Calculated properties

Task: estimate the r2SCAN result for the (112) tetragonal BaPd2PbAs surface in I4/mmm, tetragonal.
Answer: WF 3.56 eV

Q: What does PBEsol give for the (331) orthorhombic MgZr8 surface in Cmcm, orthorhombic?
A: The WF is 3.87 eV.

Q: What does r2SCAN give for the (201) tetragonal CoPd surface in P4/mmm, tetragonal?
A: The WF is 4.53 eV.

Q: What does r2SCAN give for the (001) surface of HfSi in Cmcm?
A: The WF is 3.66 eV.

Q: What does r2SCAN give for the (100) B20 FeGe surface in P2_13, cubic?
A: The WF is 4.49 eV.

Q: What does r2SCAN give for the (01-18) rhombohedral ScSnO2 surface in R-3m, rhombohedral?
A: The WF is 3.85 eV.

Q: What does PBEsol give for the (0001) rhombohedral BaCu2Ga surface in R-3m, rhombohedral?
A: The WF is 1.87 eV.

Task: estimate the r2SCAN result for the (001) tetragonal PrScGe surface in I4/mmm, tetragonal.
Answer: WF 2.39 eV

Q: What does r2SCAN+rVV10 give for the (103) tetragonal In4Sb3Se surface in I-42m, tetragonal?
A: The WF is 4.19 eV.

Q: What does r2SCAN give for the (310) surface of Ni3O4 in Fd-3m?
A: The WF is 5.49 eV.

Task: estimate the r2SCAN+rVV10 result for the (110) surface of CeMgGa3 in I-4m2.
Answer: WF 3.89 eV

Q: What does r2SCAN give for the (11-1) monoclinic NbRh surface in P2/m, monoclinic?
A: The WF is 4.24 eV.

Q: What does r2SCAN give for the (010) orthorhombic Y2Co5B4 surface in Fmmm, orthorhombic?
A: The WF is 3.17 eV.

Q: What does r2SCAN give for the (211) θ-CuAl2 surface?
A: The WF is 4.19 eV.

Task: estimate the r2SCAN result for the (116) surface of ZrPd2Al5 in I4/mmm.
Answer: WF 4.27 eV

Q: What does r2SCAN give for the (213) tetragonal NiAl2 surface in I4/mmm, tetragonal (non-spin-polarized)?
A: The WF is 4.30 eV.

Q: What does r2SCAN give for the (301) tetragonal Nb5Ni4P4 surface in I4/m, tetragonal (non-spin-polarized)?
A: The WF is 4.27 eV.

Task: estimate the r2SCAN result for the (001) surface of Y2Al3Si4 in Cmce.
Answer: WF 4.12 eV

Task: estimate the PBEsol result for the (10-12) hexagonal Hf3Ti2Ge3 surface in P6_3/mcm, hexagonal.
Answer: WF 4.08 eV

Q: What does r2SCAN give for the (100) surface of TbNi4Si in Cmmm (no spin)?
A: The WF is 3.93 eV.

Task: estimate the r2SCAN result for the (130) surface of LaTa2N4 in Cmcm.
Answer: WF 2.11 eV

Task: estimate the r2SCAN result for the (012) orthorhombic LiLaPd2 surface in Pmmn, orthorhombic.
Answer: WF 3.02 eV

Q: What does r2SCAN+rVV10 give for the (102) monoclinic In6Te7 surface in P2_1/m, monoclinic?
A: The WF is 5.04 eV.

Task: estimate the r2SCAN+rVV10 result for the (310) cubic Ti3Zn2N surface in P4_132, cubic.
Answer: WF 4.05 eV